Within PBEsol, NiCu2Al [P4/mmm] is found to have a ρ × λ (directional average) of 7.596 10⁻¹⁶ Ω m², a ρλ figure of merit for basal-plane transport of 7.273 10⁻¹⁶ Ω m², a bulk resistivity × MFP, c direction of 8.339 10⁻¹⁶ Ω m² and a ν$_H$ of 0.328. Within PBEsol, HfIr$_2$Cu [I4/mmm] is found to have a ρ × λ (directional average) of 9.348 10⁻¹⁶ Ω m², a ρλ figure of merit for basal-plane transport of 8.748 10⁻¹⁶ Ω m², a bulk resistivity × MFP, c direction of 10.83 10⁻¹⁶ Ω m², a ν$_H$ of 0.337, a polycrystalline P-wave velocity of 4.526 km/s and a polycrystalline transverse sound velocity of 2.244 km/s. Within PBEsol, SrMg2Pt [R3m] is found to have a ρ × λ (directional average) of 14.47 10⁻¹⁶ Ω m², a ρλ figure of merit for basal-plane transport of 12.80 10⁻¹⁶ Ω m², a bulk resistivity × MFP, c direction of 19.59 10⁻¹⁶ Ω m², a ν$_H$ of 0.328, a polycrystalline P-wave velocity of 3.411 km/s and a polycrystalline transverse sound velocity of 1.727 km/s. HfTiAuCu [P4mm] was studied in PBEsol, where its ρ × λ (directional average) equals 12.14 10⁻¹⁶ Ω m², its ρλ figure of merit for basal-plane transport equals 10.66 10⁻¹⁶ Ω m², its bulk resistivity × MFP, c direction equals 16.84 10⁻¹⁶ Ω m², its ν$_H$ equals 0.304, its polycrystalline P-wave velocity equals 4.431 km/s and its polycrystalline transverse sound velocity equals 2.353 km/s. Within r2SCAN, RuAg [P3m1] is found to have a ρ × λ (directional average) of 8.153 10⁻¹⁶ Ω m², a ρλ figure of merit for basal-plane transport of 6.245 10⁻¹⁶ Ω m² and a bulk resistivity × MFP, c direction of 20.95 10⁻¹⁶ Ω m². Within PBEsol, YZrO$_2$ [P4/mmm] is found to have a ρ × λ (directional average) of 7.469 10⁻¹⁶ Ω m², a ρλ figure of merit for basal-plane transport of 7.170 10⁻¹⁶ Ω m², a bulk resistivity × MFP, c direction of 8.152 10⁻¹⁶ Ω m² and a ν$_H$ of 0.356. Within PBEsol, WPd$_2$Ag [P4/mmm] is found to have a ρ × λ (directional average) of 9.653 10⁻¹⁶ Ω m², a ρλ figure of merit for basal-plane transport of 9.063 10⁻¹⁶ Ω m², a bulk resistivity × MFP, c direction of 11.10 10⁻¹⁶ Ω m², a ν$_H$ of 0.322, a polycrystalline P-wave velocity of 4.709 km/s and a polycrystalline transverse sound velocity of 2.415 km/s. La$_2$PdCu [P4/mmm] was studied in PBEsol, where its ρ × λ (directional average) equals 9.660 10⁻¹⁶ Ω m², its ρλ figure of merit for basal-plane transport equals 9.167 10⁻¹⁶ Ω m², its bulk resistivity × MFP, c direction equals 10.83 10⁻¹⁶ Ω m², its ν$_H$ equals 0.398, its polycrystalline P-wave velocity equals 3.264 km/s and its polycrystalline transverse sound velocity equals 1.344 km/s. WRu$_3$ [I4/mmm] was studied in PBEsol, where its ρ × λ (directional average) equals 6.184 10⁻¹⁶ Ω m², its ρλ figure of merit for basal-plane transport equals 6.168 10⁻¹⁶ Ω m², its bulk resistivity × MFP, c direction equals 6.218 10⁻¹⁶ Ω m², its ν$_H$ equals 0.267, its polycrystalline P-wave velocity equals 6.360 km/s and its polycrystalline transverse sound velocity equals 3.588 km/s. Within PBEsol, TiTaWPt [P4mm] is found to have a ρ × λ (directional average) of 11.45 10⁻¹⁶ Ω m², a ρλ figure of merit for basal-plane transport of 10.76 10⁻¹⁶ Ω m², a bulk resistivity × MFP, c direction of 13.13 10⁻¹⁶ Ω m², a ν$_H$ of 0.364, a polycrystalline P-wave velocity of 4.543 km/s and a polycrystalline transverse sound velocity of 2.102 km/s. Within PBEsol, Sc$_2$AgAl [P4/mmm] is found to have a ρ × λ (directional average) of 15.18 10⁻¹⁶ Ω m², a ρλ figure of merit for basal-plane transport of 17.73 10⁻¹⁶ Ω m², a bulk resistivity × MFP, c direction of 11.78 10⁻¹⁶ Ω m², a ν$_H$ of 0.308, a polycrystalline P-wave velocity of 5.288 km/s and a polycrystalline transverse sound velocity of 2.785 km/s. BaYTe₂ [#123] was studied in PBEsol, where its ρ × λ (directional average) equals 22.86 10⁻¹⁶ Ω m², its ρλ figure of merit for basal-plane transport equals 22.40 10⁻¹⁶ Ω m², its bulk resistivity × MFP, c direction equals 23.82 10⁻¹⁶ Ω m², its ν$_H$ equals 0.284, its polycrystalline P-wave velocity equals 3.664 km/s and its polycrystalline transverse sound velocity equals 2.013 km/s. V$_2$IrCu [P4/mmm] was studied in PBEsol, where its ρ × λ (directional average) equals 5.727 10⁻¹⁶ Ω m², its ρλ figure of merit for basal-plane transport equals 4.591 10⁻¹⁶ Ω m², its bulk resistivity × MFP, c direction equals 11.34 10⁻¹⁶ Ω m², its ν$_H$ equals 0.330, its polycrystalline P-wave velocity equals 5.463 km/s and its polycrystalline transverse sound velocity equals 2.755 km/s. Within PBEsol, Hf2PdCu [P4/mmm] is found to have a ρ × λ (directional average) of 9.131 10⁻¹⁶ Ω m², a ρλ figure of merit for basal-plane transport of 9.451 10⁻¹⁶ Ω m², a bulk resistivity × MFP, c direction of 8.551 10⁻¹⁶ Ω m², a ν$_H$ of 0.385, a polycrystalline P-wave velocity of 3.996 km/s and a polycrystalline transverse sound velocity of 1.727 km/s. ZrVAl$_2$ [I4/mmm] was studied in PBEsol, where its ρ × λ (directional average) equals 12.28 10⁻¹⁶ Ω m², its ρλ figure of merit for basal-plane transport equals 12.07 10⁻¹⁶ Ω m², its bulk resistivity × MFP, c direction equals 12.74 10⁻¹⁶ Ω m² and its ν$_H$ equals 0.293. Within PBEsol, TaTiWMo [P4mm] is found to have a ρ × λ (directional average) of 5.008 10⁻¹⁶ Ω m², a ρλ figure of merit for basal-plane transport of 4.989 10⁻¹⁶ Ω m², a bulk resistivity × MFP, c direction of 5.047 10⁻¹⁶ Ω m², a ν$_H$ of 0.400, a polycrystalline P-wave velocity of 4.625 km/s and a polycrystalline transverse sound velocity of 1.891 km/s. LaCo$_2$Si$_2$ [I4/mmm] (at the lattice parameters of LaOs$_2$Si$_2$) was studied in PBEsol, where its ρ × λ (directional average) equals 12.39 10⁻¹⁶ Ω m², its ρλ figure of merit for basal-plane transport equals 13.57 10⁻¹⁶ Ω m² and its bulk resistivity × MFP, c direction equals 10.57 10⁻¹⁶ Ω m². Mg$_2$TiSn [P4/mmm] was studied in PBEsol, where its ρ × λ (directional average) equals 15.79 10⁻¹⁶ Ω m², its ρλ figure of merit for basal-plane transport equals 14.43 10⁻¹⁶ Ω m², its bulk resistivity × MFP, c direction equals 19.46 10⁻¹⁶ Ω m², its ν$_H$ equals 0.219, its polycrystalline P-wave velocity equals 5.504 km/s and its polycrystalline transverse sound velocity equals 3.303 km/s. Ti2GaN [R-3m] was studied in PBEsol, where its ρ × λ (directional average) equals 15.93 10⁻¹⁶ Ω m², its ρλ figure of merit for basal-plane transport equals 16.42 10⁻¹⁶ Ω m², its bulk resistivity × MFP, c direction equals 15.04 10⁻¹⁶ Ω m², its ν$_H$ equals 0.245, its polycrystalline P-wave velocity equals 7.204 km/s and its polycrystalline transverse sound velocity equals 4.186 km/s. Within PBEsol, Ru$_2$GeAl [P4/mmm] is found to have a ρ × λ (directional average) of 8.601 10⁻¹⁶ Ω m², a ρλ figure of merit for basal-plane transport of 8.370 10⁻¹⁶ Ω m², a bulk resistivity × MFP, c direction of 9.105 10⁻¹⁶ Ω m², a ν$_H$ of 0.311, a polycrystalline P-wave velocity of 6.202 km/s and a polycrystalline transverse sound velocity of 3.248 km/s. Within PBEsol, Hf$_2$GaN [R$\bar{3}$m] is found to have a ρ × λ (directional average) of 15.99 10⁻¹⁶ Ω m², a ρλ figure of merit for basal-plane transport of 16.08 10⁻¹⁶ Ω m², a bulk resistivity × MFP, c direction of 15.82 10⁻¹⁶ Ω m², a ν$_H$ of 0.268, a polycrystalline P-wave velocity of 4.885 km/s and a polycrystalline transverse sound velocity of 2.751 km/s. LaTi$_2$Ga$_2$ [I4/mmm] (at the lattice parameters of LaSc$_2$Ga$_2$) was studied in r2SCAN, where its ρ × λ (directional average) equals 15.54 10⁻¹⁶ Ω m², its ρλ figure of merit for basal-plane transport equals 19.30 10⁻¹⁶ Ω m² and its bulk resistivity × MFP, c direction equals 11.20 10⁻¹⁶ Ω m². BaRhAg$_2$ [R$\bar{3}$m] was studied in PBEsol, where its ρ × λ (directional average) equals 17.53 10⁻¹⁶ Ω m², its ρλ figure of merit for basal-plane transport equals 13.21 10⁻¹⁶ Ω m², its bulk resistivity × MFP, c direction equals 50.68 10⁻¹⁶ Ω m², its ν$_H$ equals 0.333, its polycrystalline P-wave velocity equals 3.326 km/s and its polycrystalline transverse sound velocity equals 1.666 km/s. Zr$_2$AuZn [P4/mmm] was studied in PBEsol, where its ρ × λ (directional average) equals 9.533 10⁻¹⁶ Ω m², its ρλ figure of merit for basal-plane transport equals 8.502 10⁻¹⁶ Ω m², its bulk resistivity × MFP, c direction equals 12.59 10⁻¹⁶ Ω m² and its ν$_H$ equals 0.378.